Simulation summary

formula	space group	method	remark	result
rhombohedral Ni4As3SeS4	#146	r²SCAN	the magnetic order is undecided	largest atomic magnetic moment 0.77 μ_B; magnetisation μ_0M 0.06 T; absolute spin polarisation at the Fermi level 32 %; energy advantage of parallel spin alignment over the best alternative arrangement -28 meV per magnetic atom
tavorite LiV(PO4)F	-	r2SCAN+U+rVV10	the magnetic order is undecided	largest atomic magnetic moment 1.55 μ_B; magnetisation μ_0M 0.27 T; energy advantage of parallel spin alignment over the best alternative arrangement 0.0 meV per magnetic atom
SrFeSbO5	C2/c	r2SCAN+U	-	largest atomic magnetic moment 3.79 μ_B; magnetisation μ_0M 0.00 T; energy advantage of parallel spin alignment over the best alternative arrangement -18 meV per magnetic atom
tetragonal La2Pt intermetallic	#123	r²SCAN	the magnetic order is undecided	largest atomic magnetic moment 0.05 μ_B; magnetisation μ_0M 0.02 T; absolute spin polarisation at the Fermi level 12 %